According to r2SCAN+rVV10, an N atom (bonded to 2 C and Zr, and to Al of the surface; one of 2 alike) of intact adsorbed Zr(NMe2)4 on clean Al(111) surface (surface concentration Γ = 0.91 nm⁻²) has a N-C bond distance of 1.47 Å, a N-Zr bond distance of 2.39 Å, a N–Al(surf) bond length of 1.97 Å and a height relative to the topmost heavy atom of the surface before adsorption of 2.6 Å.
According to r2SCAN+rVV10, an N atom (in C6H18N3Sn; bonded to 2 C and Sn, and to Si of the surface) of reacted Sn(NMe2)4 (split into C6H18N3Sn (on Ge and Si) and C2H6N (on Si)) on bare Si0.5Ge0.5(100), with buckled dimers (p(2×2)) (coverage 0.82 per nm²) (remark: one random arrangement of the alloy; other products may be lower) has a N-C bond distance of 1.48 Å, a N-Sn bond distance of 2.36 Å, a N–Si(surf) bond length of 1.88 Å and a height relative to the topmost heavy atom of the surface before adsorption of 1.2 Å.